## body-centered cubic W, Cr_W, 1 in every 32 substituted
PBE results
substitution energy E_sub: 0.4 eV